Simulation summary

crystal, case, functional, remark, result
gaseous Cu(hfac)2, "10 Pa in 100 Pa of N2, hfac: hexafluoroacetylacetonate", unimolecular rate theory on r2SCAN-D4//PBE0-D3(BJ), the same calculation in ωB97M-V missed its lab check on main-group rates, common logarithm of the upper bound to the total one-step unimolecular thermal decomposition rate in s⁻¹ at 100 °C -16.4; common logarithm of the upper bound to the total one-step unimolecular thermal decomposition rate in s⁻¹ at 200 °C -9.9; common logarithm of the upper bound to the total one-step unimolecular thermal decomposition rate in s⁻¹ at 300 °C -5.6; common logarithm of the upper bound to the total one-step unimolecular thermal decomposition rate in s⁻¹ at 400 °C -2.3; minimum possible temperature for the overall single-step unimolecular decomposition rate to reach 0.01 s⁻¹ 410 °C
gaseous WO2F2, 10 Pa in 100 Pa of N2, unimolecular rate theory on r2SCAN-D4//PBE0-D3(BJ), the same calculation in ωB97M-V missed its lab check on main-group rates, common logarithm of the upper bound to the total one-step unimolecular thermal decomposition rate in s⁻¹ at 100 °C -65.2; common logarithm of the upper bound to the total one-step unimolecular thermal decomposition rate in s⁻¹ at 200 °C -47.9; common logarithm of the upper bound to the total one-step unimolecular thermal decomposition rate in s⁻¹ at 300 °C -36.8; common logarithm of the upper bound to the total one-step unimolecular thermal decomposition rate in s⁻¹ at 400 °C -29.1
gaseous Al(Me-amd)I2, "10 Pa in 100 Pa of N2, Me-amd: N,N'-dimethylacetamidinate", unimolecular rate theory on CCSD(T)//PBE0-D3(BJ), the same calculation in ωB97M-V missed its lab check on main-group rates, common logarithm of the upper bound to the total one-step unimolecular thermal decomposition rate in s⁻¹ at 100 °C -23.0; common logarithm of the upper bound to the total one-step unimolecular thermal decomposition rate in s⁻¹ at 200 °C -15.3; common logarithm of the upper bound to the total one-step unimolecular thermal decomposition rate in s⁻¹ at 300 °C -10.2; common logarithm of the upper bound to the total one-step unimolecular thermal decomposition rate in s⁻¹ at 400 °C -6.6; minimum possible temperature for the overall single-step unimolecular decomposition rate to reach 0.01 s⁻¹ 595 °C
gaseous Nb((CH3)3CN)(N(CH3)2)3, "N2 bath gas at 100 Pa, reactant at 10 Pa", unimolecular rate theory on ωB97M-V//PBE0-D3(BJ), this method missed its lab check on main-group rates, common logarithm of the upper bound to the total one-step unimolecular thermal decomposition rate in s⁻¹ at 100 °C -11.9; common logarithm of the upper bound to the total one-step unimolecular thermal decomposition rate in s⁻¹ at 200 °C -6.2; common logarithm of the upper bound to the total one-step unimolecular thermal decomposition rate in s⁻¹ at 300 °C -1.9; common logarithm of the upper bound to the total one-step unimolecular thermal decomposition rate in s⁻¹ at 400 °C 0.8; minimum possible temperature for the overall single-step unimolecular decomposition rate to reach 0.01 s⁻¹ 295 °C
gaseous CH4, "N2 bath gas at 100 Pa, reactant at 10 Pa", unimolecular rate theory on ωB97M-V//PBE0-D3(BJ), this method missed its lab check on main-group rates, common logarithm of the upper bound to the total one-step unimolecular thermal decomposition rate in s⁻¹ at 100 °C -48.0; common logarithm of the upper bound to the total one-step unimolecular thermal decomposition rate in s⁻¹ at 200 °C -35.2; common logarithm of the upper bound to the total one-step unimolecular thermal decomposition rate in s⁻¹ at 300 °C -26.8; common logarithm of the upper bound to the total one-step unimolecular thermal decomposition rate in s⁻¹ at 400 °C -21.0
gaseous CH3N(CH3)CH2CH2NCH2, "N2 bath gas at 100 Pa, reactant at 10 Pa", unimolecular rate theory on ωB97M(2)//PBE0-D3(BJ), the same calculation in ωB97M-V missed its lab check on main-group rates; faster routes may be missing, common logarithm of the upper bound to the total one-step unimolecular thermal decomposition rate in s⁻¹ at 100 °C -19.5; common logarithm of the upper bound to the total one-step unimolecular thermal decomposition rate in s⁻¹ at 200 °C -12.2; common logarithm of the upper bound to the total one-step unimolecular thermal decomposition rate in s⁻¹ at 300 °C -6.7; common logarithm of the upper bound to the total one-step unimolecular thermal decomposition rate in s⁻¹ at 400 °C -2.7; minimum possible temperature for the overall single-step unimolecular decomposition rate to reach 0.01 s⁻¹ 420 °C
gaseous CoI2, "N2 bath gas at 100 Pa, reactant at 10 Pa", unimolecular rate theory on CCSD(T)//PBE0-D3(BJ), the same calculation in ωB97M-V missed its lab check on main-group rates; spin-orbit coupling is treated only roughly; a large T1 diagnostic, common logarithm of the upper bound to the total one-step unimolecular thermal decomposition rate in s⁻¹ at 100 °C -30.2; common logarithm of the upper bound to the total one-step unimolecular thermal decomposition rate in s⁻¹ at 200 °C -21.6; common logarithm of the upper bound to the total one-step unimolecular thermal decomposition rate in s⁻¹ at 300 °C -16.1; common logarithm of the upper bound to the total one-step unimolecular thermal decomposition rate in s⁻¹ at 400 °C -12.2
gaseous PtF4, "N2 bath gas at 100 Pa, reactant at 10 Pa", unimolecular rate theory on ωB97M-V//PBE0-D3(BJ), this method missed its lab check on main-group rates; spin-orbit coupling is treated only roughly, common logarithm of the upper bound to the total one-step unimolecular thermal decomposition rate in s⁻¹ at 100 °C -21.7; common logarithm of the upper bound to the total one-step unimolecular thermal decomposition rate in s⁻¹ at 200 °C -14.2; common logarithm of the upper bound to the total one-step unimolecular thermal decomposition rate in s⁻¹ at 300 °C -9.5; common logarithm of the upper bound to the total one-step unimolecular thermal decomposition rate in s⁻¹ at 400 °C -6.2; minimum possible temperature for the overall single-step unimolecular decomposition rate to reach 0.01 s⁻¹ 610 °C
gaseous CoCp2, "N2 bath gas at 100 Pa, reactant at 10 Pa", unimolecular rate theory on ωB97M(2)//PBE0-D3(BJ), the same calculation in ωB97M-V missed its lab check on main-group rates; far from the other functionals; a ground state's spin is unsure, common logarithm of the upper bound to the total one-step unimolecular thermal decomposition rate in s⁻¹ at 100 °C -43.8; common logarithm of the upper bound to the total one-step unimolecular thermal decomposition rate in s⁻¹ at 200 °C -30.3; common logarithm of the upper bound to the total one-step unimolecular thermal decomposition rate in s⁻¹ at 300 °C -21.5; common logarithm of the upper bound to the total one-step unimolecular thermal decomposition rate in s⁻¹ at 400 °C -15.3
gaseous PtF3, "N2 bath gas at 100 Pa, reactant at 10 Pa", unimolecular rate theory on r2SCAN-D4//PBE0-D3(BJ), the same calculation in ωB97M-V missed its lab check on main-group rates; spin-orbit coupling is treated only roughly, common logarithm of the upper bound to the total one-step unimolecular thermal decomposition rate in s⁻¹ at 100 °C -19.9; common logarithm of the upper bound to the total one-step unimolecular thermal decomposition rate in s⁻¹ at 200 °C -13.3; common logarithm of the upper bound to the total one-step unimolecular thermal decomposition rate in s⁻¹ at 300 °C -9.0; common logarithm of the upper bound to the total one-step unimolecular thermal decomposition rate in s⁻¹ at 400 °C -6.1; minimum possible temperature for the overall single-step unimolecular decomposition rate to reach 0.01 s⁻¹ 625 °C
gaseous AlF3, "N2 bath gas at 100 Pa, reactant at 10 Pa", unimolecular rate theory on CCSD(T)//PBE0-D3(BJ), the same calculation in ωB97M-V missed its lab check on main-group rates, common logarithm of the upper bound to the total one-step unimolecular thermal decomposition rate in s⁻¹ at 100 °C -75.7; common logarithm of the upper bound to the total one-step unimolecular thermal decomposition rate in s⁻¹ at 200 °C -56.9; common logarithm of the upper bound to the total one-step unimolecular thermal decomposition rate in s⁻¹ at 300 °C -44.7; common logarithm of the upper bound to the total one-step unimolecular thermal decomposition rate in s⁻¹ at 400 °C -36.2
gaseous Al(MeCp)Cl2, "N2 bath gas at 100 Pa, reactant at 10 Pa", unimolecular rate theory on ωB97M-V//PBE0-D3(BJ), this method missed its lab check on main-group rates, common logarithm of the upper bound to the total one-step unimolecular thermal decomposition rate in s⁻¹ at 100 °C -18.4; common logarithm of the upper bound to the total one-step unimolecular thermal decomposition rate in s⁻¹ at 200 °C -11.7; common logarithm of the upper bound to the total one-step unimolecular thermal decomposition rate in s⁻¹ at 300 °C -7.4; common logarithm of the upper bound to the total one-step unimolecular thermal decomposition rate in s⁻¹ at 400 °C -4.3; minimum possible temperature for the overall single-step unimolecular decomposition rate to reach 0.01 s⁻¹ 500 °C
gaseous H2O2, "N2 bath gas at 100 Pa, reactant at 10 Pa", unimolecular rate theory on ωB97M-V//PBE0-D3(BJ), this method missed its lab check on main-group rates; faster routes may be missing, common logarithm of the upper bound to the total one-step unimolecular thermal decomposition rate in s⁻¹ at 100 °C -17.8; common logarithm of the upper bound to the total one-step unimolecular thermal decomposition rate in s⁻¹ at 200 °C -11.9; common logarithm of the upper bound to the total one-step unimolecular thermal decomposition rate in s⁻¹ at 300 °C -8.1; common logarithm of the upper bound to the total one-step unimolecular thermal decomposition rate in s⁻¹ at 400 °C -5.5; minimum possible temperature for the overall single-step unimolecular decomposition rate to reach 0.01 s⁻¹ 605 °C
gaseous cyclo[CH(CH2CH3)CH2CH2CH2CH2], "N2 bath gas at 100 Pa, reactant at 10 Pa", unimolecular rate theory on ωB97M-V//PBE0-D3(BJ), this method missed its lab check on main-group rates; faster routes may be missing, common logarithm of the upper bound to the total one-step unimolecular thermal decomposition rate in s⁻¹ at 100 °C -29.3; common logarithm of the upper bound to the total one-step unimolecular thermal decomposition rate in s⁻¹ at 200 °C -18.8; common logarithm of the upper bound to the total one-step unimolecular thermal decomposition rate in s⁻¹ at 300 °C -11.9; common logarithm of the upper bound to the total one-step unimolecular thermal decomposition rate in s⁻¹ at 400 °C -7.1; minimum possible temperature for the overall single-step unimolecular decomposition rate to reach 0.01 s⁻¹ 555 °C
gaseous SiI3OCH3, "N2 bath gas at 100 Pa, reactant at 10 Pa", unimolecular rate theory on ωB97M(2)//PBE0-D3(BJ), the same calculation in ωB97M-V missed its lab check on main-group rates, common logarithm of the upper bound to the total one-step unimolecular thermal decomposition rate in s⁻¹ at 100 °C -24.4; common logarithm of the upper bound to the total one-step unimolecular thermal decomposition rate in s⁻¹ at 200 °C -15.6; common logarithm of the upper bound to the total one-step unimolecular thermal decomposition rate in s⁻¹ at 300 °C -9.9; common logarithm of the upper bound to the total one-step unimolecular thermal decomposition rate in s⁻¹ at 400 °C -5.9; minimum possible temperature for the overall single-step unimolecular decomposition rate to reach 0.01 s⁻¹ 540 °C
gaseous NiCp2, "N2 bath gas at 100 Pa, reactant at 10 Pa", unimolecular rate theory on r2SCAN-D4//PBE0-D3(BJ), the same calculation in ωB97M-V missed its lab check on main-group rates, common logarithm of the upper bound to the total one-step unimolecular thermal decomposition rate in s⁻¹ at 100 °C -31.5; common logarithm of the upper bound to the total one-step unimolecular thermal decomposition rate in s⁻¹ at 200 °C -20.6; common logarithm of the upper bound to the total one-step unimolecular thermal decomposition rate in s⁻¹ at 300 °C -13.5; common logarithm of the upper bound to the total one-step unimolecular thermal decomposition rate in s⁻¹ at 400 °C -8.5; minimum possible temperature for the overall single-step unimolecular decomposition rate to reach 0.01 s⁻¹ 600 °C
gaseous SiBr3Cl, 10 Pa in 100 Pa of N2, unimolecular rate theory on ωB97M-V//PBE0-D3(BJ), this method missed its lab check on main-group rates, common logarithm of the upper bound to the total one-step unimolecular thermal decomposition rate in s⁻¹ at 100 °C -34.2; common logarithm of the upper bound to the total one-step unimolecular thermal decomposition rate in s⁻¹ at 200 °C -23.8; common logarithm of the upper bound to the total one-step unimolecular thermal decomposition rate in s⁻¹ at 300 °C -17.1; common logarithm of the upper bound to the total one-step unimolecular thermal decomposition rate in s⁻¹ at 400 °C -12.6
gaseous SiI3N(C(CH3)(NCH(CH3)2))(CH(CH3)2), "N2 bath gas at 100 Pa, reactant at 10 Pa", unimolecular rate theory on PBE0-D3(BJ), the same calculation in ωB97M-V missed its lab check on main-group rates; faster routes may be missing, common logarithm of the upper bound to the total one-step unimolecular thermal decomposition rate in s⁻¹ at 100 °C -14.9; common logarithm of the upper bound to the total one-step unimolecular thermal decomposition rate in s⁻¹ at 200 °C -8.9; common logarithm of the upper bound to the total one-step unimolecular thermal decomposition rate in s⁻¹ at 300 °C -4.8; common logarithm of the upper bound to the total one-step unimolecular thermal decomposition rate in s⁻¹ at 400 °C -1.8; minimum possible temperature for the overall single-step unimolecular decomposition rate to reach 0.01 s⁻¹ 395 °C
gaseous CHCCHCO, "N2 bath gas at 100 Pa, reactant at 10 Pa", unimolecular rate theory on r2SCAN-D4//PBE0-D3(BJ), "the same calculation in ωB97M-V missed its lab check on main-group rates; faster routes may be missing; the fastest channel needs a change of spin, so may be far slower", common logarithm of the upper bound to the total one-step unimolecular thermal decomposition rate in s⁻¹ at 100 °C -14.2; common logarithm of the upper bound to the total one-step unimolecular thermal decomposition rate in s⁻¹ at 200 °C -8.2; common logarithm of the upper bound to the total one-step unimolecular thermal decomposition rate in s⁻¹ at 300 °C -4.5; common logarithm of the upper bound to the total one-step unimolecular thermal decomposition rate in s⁻¹ at 400 °C -1.9; minimum possible temperature for the overall single-step unimolecular decomposition rate to reach 0.01 s⁻¹ 395 °C
gaseous CH2ICHO, 10 Pa in 100 Pa of N2, unimolecular rate theory on ωB97M(2)//PBE0-D3(BJ), the same calculation in ωB97M-V missed its lab check on main-group rates; faster routes may be missing, common logarithm of the upper bound to the total one-step unimolecular thermal decomposition rate in s⁻¹ at 100 °C -13.1; common logarithm of the upper bound to the total one-step unimolecular thermal decomposition rate in s⁻¹ at 200 °C -7.5; common logarithm of the upper bound to the total one-step unimolecular thermal decomposition rate in s⁻¹ at 300 °C -3.9; common logarithm of the upper bound to the total one-step unimolecular thermal decomposition rate in s⁻¹ at 400 °C -1.5; minimum possible temperature for the overall single-step unimolecular decomposition rate to reach 0.01 s⁻¹ 375 °C
gaseous RhF3, "N2 bath gas at 100 Pa, reactant at 10 Pa", unimolecular rate theory on CCSD(T)//PBE0-D3(BJ), the same calculation in ωB97M-V missed its lab check on main-group rates; the program warned about an electronic state, common logarithm of the upper bound to the total one-step unimolecular thermal decomposition rate in s⁻¹ at 100 °C -16.2; common logarithm of the upper bound to the total one-step unimolecular thermal decomposition rate in s⁻¹ at 200 °C -10.4; common logarithm of the upper bound to the total one-step unimolecular thermal decomposition rate in s⁻¹ at 300 °C -6.7; common logarithm of the upper bound to the total one-step unimolecular thermal decomposition rate in s⁻¹ at 400 °C -4.1; minimum possible temperature for the overall single-step unimolecular decomposition rate to reach 0.01 s⁻¹ 520 °C
gaseous Ir(Me-amd)(CO)2, "10 Pa in 100 Pa of N2, Me-amd: N,N'-dimethylacetamidinate", unimolecular rate theory on ωB97M(2)//PBE0-D3(BJ), the same calculation in ωB97M-V missed its lab check on main-group rates, common logarithm of the upper bound to the total one-step unimolecular thermal decomposition rate in s⁻¹ at 100 °C -21.2; common logarithm of the upper bound to the total one-step unimolecular thermal decomposition rate in s⁻¹ at 200 °C -12.8; common logarithm of the upper bound to the total one-step unimolecular thermal decomposition rate in s⁻¹ at 300 °C -7.4; common logarithm of the upper bound to the total one-step unimolecular thermal decomposition rate in s⁻¹ at 400 °C -3.6; minimum possible temperature for the overall single-step unimolecular decomposition rate to reach 0.01 s⁻¹ 455 °C
gaseous SiI3N(CH3)2, "N2 bath gas at 100 Pa, reactant at 10 Pa", unimolecular rate theory on CCSD(T)//PBE0-D3(BJ), the same calculation in ωB97M-V missed its lab check on main-group rates, common logarithm of the upper bound to the total one-step unimolecular thermal decomposition rate in s⁻¹ at 100 °C -22.7; common logarithm of the upper bound to the total one-step unimolecular thermal decomposition rate in s⁻¹ at 200 °C -14.2; common logarithm of the upper bound to the total one-step unimolecular thermal decomposition rate in s⁻¹ at 300 °C -8.7; common logarithm of the upper bound to the total one-step unimolecular thermal decomposition rate in s⁻¹ at 400 °C -4.9; minimum possible temperature for the overall single-step unimolecular decomposition rate to reach 0.01 s⁻¹ 500 °C
gaseous Al(CH3)Br2, "N2 bath gas at 100 Pa, reactant at 10 Pa", unimolecular rate theory on ωB97M-V//PBE0-D3(BJ), this method missed its lab check on main-group rates, common logarithm of the upper bound to the total one-step unimolecular thermal decomposition rate in s⁻¹ at 100 °C -30.9; common logarithm of the upper bound to the total one-step unimolecular thermal decomposition rate in s⁻¹ at 200 °C -20.7; common logarithm of the upper bound to the total one-step unimolecular thermal decomposition rate in s⁻¹ at 300 °C -14.2; common logarithm of the upper bound to the total one-step unimolecular thermal decomposition rate in s⁻¹ at 400 °C -9.8; minimum possible temperature for the overall single-step unimolecular decomposition rate to reach 0.01 s⁻¹ 735 °C